DFT results

| Formula | Space group | Case | Method | Remark | net magnetization [Bohr magnetons per atom] |
|---|---|---|---|---|---|
| Fe3Ni2Pd3 | Cmmm | - | optPBE-vdW | - | 1.34 |
| BaReF6 | R-3m | - | PBEsol+SOC | - | 0.36 |
| rubidium hexafluororuthenate(V) (RbRuF6) | - | slab model of the (11-20) surface, ~8 Å thick, outermost F replaced by Br | DFT (PBEsol) | - | 0.38 |
| SrCuNiF6 | C2 | (100) surface, 10.8 Å film | HSE06 hybrid DFT | - | 0.33 |
| monoclinic Ni4ZnO5(100) slab | #12 | 12.8 Å thick | HSE06 hybrid DFT | not the ground state | 0.67 |
| gamma-manganese dioxide | #12 | - | HSE06 hybrid DFT | not the ground state | 1.00 |
| tetragonal UCuAs2(100) slab | #129 | 3.9 Å thick | DFT (PBEsol) | - | 0.25 |
| tetragonal Fe4Ir(110) slab | #87 | 9.1 Å thick | HSE06 hybrid DFT | - | 2.63 |
| cubic VPd3(111) slab | #221 | 6.6 Å thick | r2SCAN meta-GGA | - | 0.50 |
| FePt4Ni3 | I4/mmm | - | HSEsol | - | 1.04 |
| CrNiN2 | I-42d | (110) surface, 4.5 Å film | DFT-LDA | - | 0.09 |
| ZrV2Te6 | C2/m | - | r2SCAN+D3(BJ) | - | 0.35 |